First-principles data

Calculations on AlSb (F-43m) (in tension along [110], other stresses relaxed) with r2SCAN yield a shortest Al-Sb distance (among the unstrained crystal's neighbours, at the highest stress) of 2.66 Å and a longest Al-Sb distance (among the unstrained crystal's neighbours, at the highest stress) of 2.94 Å.